V<sub>2</sub>Nb<sub>2</sub>C<sub>3</sub> (C2/m)
functional: isotropic Eliashberg theory in r²SCAN
r2SCAN-based isotropic Migdal–Eliashberg critical temperature corrected for spin-orbit interaction where applicable: 1.1 K

2H-VTe<sub>2</sub>
functional: r²SCAN+rVV10
bulk modulus K: 34 GPa